First-principles data

Compound; Theory; Remark; Bond dissociation energy (BDE) at 0 K [eV]
vapor-phase PtBr(CO) splitting into neutral PtBr and CO fragments; PBE0-D3(BJ)//ωB97X-D3(BJ); not checked against measurements; 2.76
gas-phase dissociation Ir(MeCp)(CO)2 → Ir(CO)2 + MeCp; r²SCAN-D4//ωB97X-D3(BJ); not checked against measurements; 4.04